Simulation summary

[SevenNet-l3i5 (machine-learned potential)] Mn2Ni9Sb [P4/mmm, #123], substitutional Sn on the Sb site, on 1 of 4 sublattice sites: substitution energy = -0.19 eV
[r2SCAN+rVV10] Ba6PtNi [P-31c, #163], substitutional Pd on the Pt site, on 1 of 4 sublattice sites: substitution energy = 0.80 eV